First-principles data

Calculations on MgCuSbSe3 (P21/m) with HSE06 hybrid DFT yield a computed band gap with SOC of 0.00 eV.
Calculations on K3SbTe4 (I-43m) with r2SCAN+rVV10 yield an electron effective mass of 0.43 m_0.
With r2SCAN shifted to the HSE06 gap+SOC, we obtain for Cs3PbZn2F9 (P-3m1) a n∞ of 1.66, an electronic part of the relative permittivity (εel) of 2.74, a 589 nm refractive index of 1.68, a long-wavelength birefringence of 0.002, an optical birefringence at 589 nm of 0.002 and an Abbe number of 46.
With r2SCAN meta-GGA, we obtain for LaSeCl (Pnma) a r2SCAN Eg w/o SOC of 1.68 eV.
Calculations on AgBiSbS4 (Imma) with r2SCAN+rVV10 yield an unscreened free-carrier plasma energy ħω_p of 1.95 eV, a minimum Drude plasma frequency over polarization directions of 1.79 eV, a lowest-energy plasmon of 16.75 eV, a solar absorptance αs (opaque) of 69 %, a VLT (10 nm film) of 54 % and a width of the photon-energy range with hyperbolic dispersion of 0.00 eV.
Calculations on C20H24Br2N8O6S2 (P-1) with r2SCAN+rVV10 yield an electron occupation of the 2p subshell per nitrogen atom of 3.9, a nitrogen 2p band centre (filled states only, valence band top at zero) of -5.33 eV, an electron occupation of the 3p subshell per sulfur atom of 1.4, a sulfur 3p band centre (filled states only, valence band top at zero) of -6.94 eV, an electron occupation of the 4p subshell per bromine atom of 5.0 and a bromine 4p band centre (filled states only, valence band top at zero) of -2.43 eV.
Calculations on Nb3SiP6O24 (R3) with r2SCAN meta-GGA yield an average atomic basin volume of niobium from Bader analysis of 9.3 Å3, an average atomic basin volume of silicon from Bader analysis of 2.5 Å3, an average atomic basin volume of phosphorus from Bader analysis of 2.7 Å3 and an average atomic basin volume of oxygen from Bader analysis of 16.1 Å3.
With r2SCAN+rVV10, we obtain for AuK2AsS4 (P21/m) a density of states effective mass for electrons of 0.48 m_0, an effective density of states for electrons at T = 300 K of 8.3e+18 cm⁻³, an E_CB2 − E_CB1 of 0.99 eV, a hole effective mass mp* of 1.1 m_0, a density-of-states mass md* for holes of 2.2 m_0 and an effective density of states for holes at T = 300 K of 8.5e+19 cm⁻³.
With r2SCAN+U, we obtain for fluorite-type MnF2 a ratio of bulk to shear moduli (K/G) of 3.11, a vl of 6.10 km s⁻¹, a sound velocity vT (shear mode) of 2.89 km s⁻¹, a vm of 3.25 km s⁻¹, a Debye temperature θD of 429 K and a glass limit of κ_lat of 1.3 W/m-K. Experimentally, MnF2 (rutile, P42/mnm) has a longitudinal speed of sound of 5.779 km/s (300 K, Hill average of single-crystal constants, pulse ultrasonic), a transverse speed of sound of 2.76 km/s (polycrystal) and a Debye temperature of 402.7 K (300 K, from elastic constants, Hill average of single-crystal constants, pulse ultrasonic).
With r2SCAN meta-GGA, we obtain for Hf2O (Pnnm) an imaginary dielectric function ε2 (interband only) at 0.5 eV of 37, an imaginary dielectric function ε2 (interband only) at 0.75 eV of 29, an imaginary dielectric function ε2 (interband only) at 1 eV of 22, an imaginary dielectric function ε2 (interband only) at 1.25 eV of 18, an imaginary dielectric function ε2 (interband only) at 1.5 eV of 16 and an imaginary dielectric function ε2 (interband only) at 2 eV of 14.
With r2SCAN meta-GGA, we obtain for Zn2Ag4Sr3 (C2/m) a Sr 4d partial density of states at the Fermi level per eV per Sr atom of 0.60, an Ag 4d partial density of states at the Fermi level per eV per Ag atom of 0.029 and a Zn 3d partial density of states at the Fermi level per eV per Zn atom of 0.005.
With r2SCAN meta-GGA, we obtain for PdLaGe (P-6m2) an E_f of -1.0 eV/atom.
With r2SCAN+U, we obtain for NpBa2Rb2O6 (C2/m) a total magnetic moment per atom of 0.1 Bohr magnetons per atom.
Calculations on TaCu2Zn3 (P4/mmm) with r2SCAN meta-GGA yield an imaginary dielectric function ε2 (interband only) at 0.5 eV of 64, an imaginary dielectric function ε2 (interband only) at 0.75 eV of 40, an imaginary dielectric function ε2 (interband only) at 1 eV of 27, an imaginary dielectric function ε2 (interband only) at 1.25 eV of 22, an imaginary dielectric function ε2 (interband only) at 1.5 eV of 16 and an imaginary dielectric function ε2 (interband only) at 2 eV of 13.
With r2SCAN meta-GGA, we obtain for SrIrO3 (C2/c) an imaginary dielectric function ε2 (interband only) at 3 eV of 0.48 and an imaginary dielectric function ε2 (interband only) at 5 eV of 2.0.
Calculations on SnIrRhLaP (P4/nmm) with r2SCAN meta-GGA yield a resistivity–mean free path product along the worst axis of 44.3 ×10⁻¹⁶ Ω m².
With r2SCAN+rVV10 shifted to the HSE06 gap, we obtain for Fr2LiAcCl6 (Fm-3m) a direct optical absorption onset E_onset at 10 μm⁻¹ of 6.98 eV, a direct-transition absorption coefficient α(589 nm) of 0.00 per μm and a photovoltaic efficiency limit of a 0.5 μm film from direct optical transitions of 0.0 %.
With r2SCAN meta-GGA, we obtain for Pd8Fe2Ge (C2/m) an electron occupation of the 3d subshell per iron atom of 6.4, an EF-referenced center of mass of the occupied Fe 3d partial DOS of -4.01 eV, an electron occupation of the 4d subshell per palladium atom of 9.3, an EF-referenced center of mass of the occupied Pd 4d partial DOS of -3.03 eV, an electron occupation of the 4s subshell per germanium atom of 1.5 and an EF-referenced center of mass of the occupied Ge 4s partial DOS of -9.12 eV.
Calculations on Ba2SrRhO6 (Fm-3m) with r2SCAN meta-GGA yield an energy separation to the next valence band of the same spin of 0.10 eV.
With r2SCAN+rVV10, we obtain for TaBaP (P4/nmm) a Vzz(Ba) of -11.5 ×10²¹ V/m², a barium electric field gradient (EFG) asymmetry parameter of 0.00, a magnitude of the Ba quadrupole coupling constant of 65.8 MHz, a position of the highest-frequency peak in the barium NQR spectrum of 32.9 MHz, a Vzz(Ta) of 13.0 ×10²¹ V/m² and a tantalum electric field gradient (EFG) asymmetry parameter of 0.00.
Calculations on ferberite (WFeO4) with r2SCAN+U yield a site-averaged Fe spin moment (incl. induced contributions) of 4 μ_B.
Calculations on KLiBeF4 (P63) with r2SCAN meta-GGA yield an electron occupation of the 3p subshell per potassium atom of 6.0, a potassium 3p band centre (filled states only, valence band top at zero) of -9.22 eV, an electron occupation of the 2p subshell per fluorine atom of 5.7 and a fluorine 2p band centre (filled states only, valence band top at zero) of -1.23 eV.
Calculations on Ir3MnLa2 (R-3m) with r2SCAN meta-GGA yield a bulk elastic modulus of 144 GPa.
With r2SCAN+U, we obtain for TiNiZnO4 (Imma) a C44 of 88.3 GPa, a C55 of 80.2 GPa and a C66 of 49.6 GPa.